Computed values

Calculations on hexagonal CsRbNaAs [P6$_{3}$mc] (at 2 GPa) with DFT (PBEsol) (remark: doubtful: two programs disagree under PBEsol) yield a hole mass (harmonic mean over directions) of 3.077 m_e. With hybrid DFT (HSE06), we obtain for cubic Cu$_{4}$HF$_{3}$ [Pm-3m] a computed band gap of 1.47 eV.